Task: estimate the r2SCAN+rVV10 result for Np-237 Moessbauer spectrometry of Rb$_{12}$NpO$_{7}$ in R$\bar{3}$.
Answer: Np isomer shift relative to NpAl$_{2}$ -59 mm/s

Task: estimate the r2SCAN+rVV10 result for Np-237 Moessbauer spectrometry of Cs$_{2}$NpO$_{2}$S$_{2}$ in C2/m.
Answer: Np isomer shift relative to NpAl$_{2}$ -45 mm/s

Q: What does r2SCAN meta-GGA give for Np-237 Moessbauer spectrometry of Na$_{3}$Ce$_{2}$NpS$_{6}$ in C2/m?
A: The Np isomer shift relative to NpAl$_{2}$ is 21 mm/s.

Q: What does r2SCAN+rVV10 give for Np-237 Moessbauer spectrometry of LiBaNpTe$_{3}$ in Cmcm?
A: The Np isomer shift relative to NpAl$_{2}$ is 24 mm/s.

Q: What does r2SCAN meta-GGA give for Np-237 Moessbauer spectrometry of BaNpO$_{3}$ in Pnma?
A: The Np isomer shift relative to NpAl$_{2}$ is -9 mm/s.

Task: estimate the r2SCAN meta-GGA result for Np-237 Moessbauer spectrometry of KLiNp$_{2}$Cl$_{8}$ in P$\bar{1}$.
Answer: Np isomer shift relative to NpAl$_{2}$ 31 mm/s

Q: What does r2SCAN+rVV10 give for Np-237 Moessbauer spectrometry of SrPdNpSe$_{3}$ in P2$_{1}$/m?
A: The Np isomer shift relative to NpAl$_{2}$ is 14 mm/s.

Task: estimate the r2SCAN meta-GGA result for Np-237 Moessbauer spectrometry of NaPdNp$_{2}$Se$_{4}$ in Cmcm.
Answer: Np isomer shift relative to NpAl$_{2}$ 18 mm/s